First-principles data

With r2SCAN meta-GGA, we obtain for a (001)-oriented surface of L-Mg$_2$NF (Mg termination above NF) a calculated surface band gap of 2.59 eV.